First-principles data

With DD-r²SCAN, we obtain for a F dopant on an O site paired with a Ga-site vacancy in monoclinic gallium oxide (Ga site: 4-fold O coordination, mean distance 1.84 Å, O site: 3-fold Ga coordination, mean distance 1.91 Å, net moment 3 μB (q = +1) and 2 μB (q = 0), metastable geometry for q = 0) (remark: the spin is unsure; the host also self-traps holes; such values missed their lab check) a photon energy of vertical emission on hole capture at charge 0, if radiative of 0.54 eV and a vertical photoionization energy for hole emission from charge state +1 of 3.36 eV.